{"formula": "Ga₆Te₃SeS₂", "case": "ultrathin sheet", "xc": "PET-MAD-S 1.6 (machine-learned potential)", "remark": "doubtful: the cell and its end members may not have kept one structure", "alloy formation energy referenced to the corresponding Ga₂TeSe and Ga₂TeS sheets [meV atom⁻¹]": -0.518}
{"formula": "Ga₆Te₃Se₂S", "case": "ultrathin sheet", "xc": "PBE", "remark": "doubtful: the cell and its end members may not have kept one structure", "alloy formation energy referenced to the corresponding Ga₂TeSe and Ga₂TeS sheets [meV atom⁻¹]": -1.627}